Calculated properties

Formula & Space group & System & Theory & Remark & Result \\
\hline
thermal ALD of Ir on Ir(111) using sequential pulses of CpIr(CO)2, NH$_{3}$ and H$_{2}$ & - & doses: 10 Pa for 2 s then 100 Pa for 10 s then 100 Pa for 10 s, with 5 s purges & a mean-field microkinetic model on rev-vdW-DF2 (worse than guessing on published processes) & this model missed its lab check; the precursor already loosens a ligand as it lands; the model has no sink for the precursor's carbon, so any that stays limits growth; no growth of Ir, with solid C favoured; that may be false, as this functional puts deposition too far uphill; not yet steady & net Ir deposition per ALD cycle at 100 °C 0.016 atoms/nm² \\
a-InGaZnO$_{4}$ model prepared by cooling at 270 K/ps & - & Zn atom (bonded to 4 O at 1.93 to 2.09 Å), non-defective cell, melt-quench realization 8 & LAK on r2SCAN geometries & such values missed their lab check; a learned potential made the glass & ⁶⁷Zn quadrupolar coupling constant C_Q 26.9 MHz \\
a-Ta$_{2}$O$_{5}$ (4.7 OH/nm²) & - & reaction Ru(tmm)(CO)3 → Ru(tmm)(CO)2* + CO (Ru(tmm)(CO)3 = tricarbonyl(trimethylenemethane)ruthenium) at a full inhibitor layer of aniline (bound by aniline + OH* → C6H6N* + H2O; 3.9 per nm²), less one molecule per cell,, lateral cell area 1.27 nm², under 10 Pa of gas & transition-state theory on ωB97M-V//r2SCAN+rVV10 & not checked against measurements; one patch of a glass that a learned potential made; the slab has a lower form; with estimated vibrations & base-10 logarithm of the per-site net rate in s⁻¹ at 150 °C, assuming no competing reactions -16.1; base-10 logarithm of the per-site net rate in s⁻¹ at 250 °C, assuming no competing reactions -13.2; base-10 logarithm of the per-site net rate in s⁻¹ at 350 °C, assuming no competing reactions -11.2 \\
surface-hydroxylated m-HfO$_{2}$($\bar{1}$11) (2.3 OH_t and 2.3 OH_br per nm²) & - & surface Hf atom (bonded to 7 O; 1.6 Å below the adsorbate-free surface's top heavy atom) beside intact adsorbed aniline, coverage = 0.76/nm2 & r2SCAN ΔSCF on r2SCAN+rVV10 geometries & its lab check passed, but had no case like this; less sure for a transition metal in a compound & E$_{B}$(Hf 4f7/2) − E$_{B}$(substrate Hf 4f7/2) 0.30 eV; initial-state term of ΔE$_{B}$(Hf 4f7/2) relative to the substrate line 0.18 eV; final-state (screening) contribution to the Hf 4f7/2 binding energy shift from the substrate line 0.12 eV \\
one Li atom on free-standing monolayer 1H-MoS2 with two S vacancies, one in each face and as close as they can be, at 4% biaxial tension & - & at the transition state for passing through & r2SCAN+rVV10 & - & d$_{⊥}$ from the sheet mid-plane 0.00 Å; Li Bader charge 0.84 e; Li magnetic moment (Hirshfeld) 0.06 Bohr magnetons; total magnetisation 1 Bohr magnetons; minimum Li–Mo separation 2.53 Å; sheet distortion energy (E$_{dist}$) 2.22 eV \\
C & Fd-3m & O on C's site, in its lowest form at each charge & HSE06 & - & lowest eigenvalue of the elastic dipole tensor in charge state -1, with the Fermi level at the VBM (positive for lattice expansion) -3.6 eV; elastic dipole P$_{mid}$ (intermediate eigenvalue, positive for outward expansion of the crystal), charge -1, E$_{F}$ = VBM 17.2 eV; highest elastic dipole principal value for the defect with charge -1, Fermi level at the top of the valence band (expansion positive) 28.2 eV \\
slab of hexagonal wurtzite Al$_{0.67}$Sc$_{0.33}$N(0001) in contact on both sides with the B-terminated surface of short-circuited TiB$_{2}$(0001) electrodes & - & 8 cation layers thick, ordered alloy with zigzag minority-cation chains, AlB$_{2}$-type TiB$_{2}$ strained to match the film, abrupt interfaces, single domain & PBEsol in Quantum ESPRESSO on r2SCAN+rVV10 geometries & the same calculation in HSE06 missed its lab check; the electrode is strained by up to 6.8%; an electrode reconstructed & Φ$_{n}$ (P pointing away from the interface) 1.06 eV; n-type Schottky barrier with polarisation pointing towards the interface 2.37 eV; E$_{F}$ − E$_{V}$ at the interface that the polarisation points away from 1.96 eV; Schottky barrier for holes Φ$_{Bp}$ (P toward the contact) 0.65 eV \\
isolated surface vacancy on fcc-Al(110) & - & unreconstructed & PBEsol + transition-state theory with r2SCAN vibrations & the same calculation in r2SCAN missed its lab check on pure metals' adatoms; this ideal face wouldn't be stable in equilibrium & log10 of the defect diffusion coefficient in cm²/s at 300 °C perpendicular to [$\bar{1}$10] -6.1 \\
β-silicon nitride & - & oxygen replacing nitrogen ($\mathrm{O_{N}}$), charge -2, spin 1/2, on the N site with 3 Si at a mean 1.74 Å, about C1 symmetry, nucleus: Si with 3 N at 1.80 to 1.84 Å, 2.72 Å from the atom with the most spin & PBEsol on HSE06 geometries & this charge is never the stable one & local spin population from Voronoi analysis 0.174 electrons \\
TiN (titanium nitride) & Fm$\bar{3}$m & palladium diffusing by the vacancy mechanism, on the N sublattice, in a pair with one N vacancy & PBEsol on r2SCAN geometries & not checked against measurements & solute–vacancy binding energy (positive = attractive) 0.05 eV \\
gaseous NiCl2(SMe2) & - & name: dichloro(dimethyl sulfide)nickel & r2SCAN-D4//ωB97X-D3(BJ) & not checked against measurements; a ground state's spin is unsure & IE_ad 8.59 eV \\
aqueous conversion of [In(C6H15NO3)(H2O)3]³⁺ (capped octahedral, singlet, ligand bound by 3 alcohol OH and 1 amine N, protonated at coordinated alcohol O ×3) to [In(C6H15NO3)(H2O)5]³⁺ (octahedral, singlet, ligand bound by 1 alcohol O, protonated at alcohol O ×2 and amine N) & - & balanced by liquid water; ligand, in any protonation state: triethanolamine & r2SCAN-D4/SMD//B3LYP-D4 with no outer waters & not checked against measurements & standard free energy change ΔG° at 25 °C 12.3 kJ mol⁻¹ \\
VSi$_{2}$ (vanadium disilicide) & P6$_{2}$22 & cobalt replacing vanadium ($\mathrm{Co_{V}}$) & RPBE + defect scattering theory & not checked against measurements; only the initial slope, as a whole at.% may add far less & Δρ$_{0}$,avg/c in the dilute limit 69.3 μΩ cm per at.% \\
N vacancy near the interface of Si$_{3}$N$_{4}$ on polar Al$_{0.25}$Ga$_{0.75}$N surfaces & - & a-Si$_{3}$N$_{4}$/Al$_{0.25}$Ga$_{0.75}$N(000$\bar{1}$) N-face, interface 2, 4.0 Å into the a-Si$_{3}$N$_{4}$, site bonded to 3 Si & r2SCAN & one site in one model; a metastable level in HSE06; the defect moves or rebonds away from this site; the same calculation in HSE06 missed its lab check & Fermi level position above the Al$_{0.25}$Ga$_{0.75}$N VBM where the stable charge state changes between 0 and -1 2.20 eV \\
reaction Al(CH3CH(CH2)CH3)* + H* → Al* + CH3CH(CH3)CH3* on Al-terminated Al3Ta(110) & - & - & harmonic transition-state theory on rev-vdW-DF2 & this method missed its lab check on barriers & lg(k$_{rev}$/s⁻¹) at 300 °C, site-normalised, unit coverages -4.1 \\
amorphous SiO2 with 4.1 OH per nm² & - & reaction O-H* + HfCpCl3 → O-Hf(C5H5)Cl2* + HCl (HfCpCl3 = trichloro(cyclopentadienyl)hafnium), 1.45 nm² cell, gas at 10 Pa & transition-state theory on optB88-vdW//r2SCAN+rVV10 & not checked against measurements; one patch of a glass that a learned potential made; the slab has a lower form & Arrhenius-form activation energy for release of the gaseous product from the surface at 250 °C 0.31 eV; log10 of the desorption rate constant of the gaseous product in s⁻¹ at 250 °C 11.5 \\